Simulation summary

r2SCAN predicts that triclinic Ag2S6TaV2 (P-1) has a principal component of the electric field gradient at the vanadium site of -4.13 ×10²¹ V/m², an EFG asymmetry (V) of 0.62, a magnitude of the V quadrupole coupling constant of 5.20 MHz and a V NQR frequency ν_NQR (highest line) of 1.07 MHz.
r2SCAN predicts that cubic Al12CuY4 (Im-3m) has a bulk elastic modulus of 83 GPa.